Ir(MeCp)(cod) adsorbed on Ir(211) precovered with 7.7 O per nm² (1.82 nm² cell, cod: 1,5-cyclooctadiene) was studied in RPBE//rev-vdW-DF2 (remark: the same calculation in rev-vdW-DF2 missed its lab check on clean surfaces; an adsorbed state may be short-lived; it binds differently on the clean surface), where its adsorption energy difference from the bare surface (positive if weaker) equals 0.71 eV.